First-principles data

Within r2SCAN meta-GGA, Ti12Zr6O in R-3m, no. 166 is found to have a field gradient Vzz (Zr) of 5.08 ×10²¹ V/m², a field gradient's asymmetry (Zr) of 0.18, a quadrupole coupling size (Zr) of 21.6 MHz, a highest NQR line (Zr) of 6.44 MHz, a field gradient Vzz (O) of -0.06 ×10²¹ V/m² and a field gradient's asymmetry (O) of 0.00.

CdCuAg2Br6 in P1, no. 1 was studied in r2SCAN+rVV10, where its volume equals 25.8 Å³ per atom.

Within HSE06 hybrid DFT, CuRh5Se8 in F-43m is found to have a calculated band gap of 0.00 eV.

Within r2SCAN+rVV10, C6H4BrNO2Pb in C2/c, no. 15 is found to have an electron density of states mass of 8.9 m_e, an effective density of conduction states at 300 K of 6.7e+20 per cm³, a distance to the next conduction band of 0.00 eV, a hole mass of 4.8 m_e, a hole density of states mass of 6.0 m_e and an effective density of valence states at 300 K of 3.6e+20 per cm³.

Ag3RbGeS4 in P2_1/m, no. 11 was studied in r2SCAN+rVV10, where its mean Bader basin volume (Rb) equals 30.2 Å³, its mean Bader basin volume (Ag) equals 21.2 Å³, its mean Bader basin volume (Ge) equals 12.5 Å³ and its mean Bader basin volume (S) equals 28.6 Å³.

Within r2SCAN meta-GGA, In3IrBa in Pnma, no. 62 is found to have an electrons per atom (filled shells, In 5p) of 2.2 and a band centre from the Fermi level (filled shells, In 5p) of -2.84 eV.

C10H10Br2Cl4CuN2 in C2/c, no. 15 was studied in r2SCAN+rVV10, where its formation energy equals -0.20 eV per atom.

Within r2SCAN meta-GGA, IrMoTi3 in Cmcm, no. 63 is found to have a states at Fermi level with spin-orbit coupling of 0.36 per eV per atom.

Ni2Ta3Hf in Fmm2, no. 42 was studied in r2SCAN meta-GGA, where its width of hyperbolic range equals 0.00 eV and its mean interband ε2 from 800 to 2500 nm equals 53.

Within r2SCAN meta-GGA, Sn3Ca2Sr5N2 in Cmmm, no. 65 is found to have a quadrupole coupling size (N) of 0.339 MHz and a highest NQR line (N) of 0.293 MHz.

Within r2SCAN+SOC, Ba8P5H in I-4, no. 82 is found to have a valence spin splitting of 30 meV, a valence spin splitting coefficient α of 0.19 eV Å and a conduction spin splitting of 1 meV.

Within r2SCAN meta-GGA, the 189Os Mössbauer spectrum of Pb2OsO5(OH) in Cm is found to have an isomer shift against a source of ¹⁸⁹Ir (Os) of -1.80 mm/s.

Pt3TaCa2Si4 in P-4m2, no. 115 was studied in r2SCAN meta-GGA, where its mean Bader basin volume (Ca) equals 12.9 Å³, its mean Bader basin volume (Ta) equals 16.2 Å³, its mean Bader basin volume (Pt) equals 25.9 Å³ and its mean Bader basin volume (Si) equals 14.8 Å³.

Within r2SCAN meta-GGA, Ir-193 Moessbauer spectrometry of Ir4Cu3CaO12 in Im-3, no. 204 is found to have an isomer shift against Ir metal (Ir) of -1.27 mm/s.

MoUO4 in Cmmm, no. 65 was studied in r2SCAN+U, where its mean electron effective mass equals 3.50 electron masses.

Within HSE06 hybrid DFT, Cs2CdBr3Cl in Immm is found to have a calculated least direct gap of 4.11 eV and a calculated band gap with spin-orbit coupling of 3.70 eV.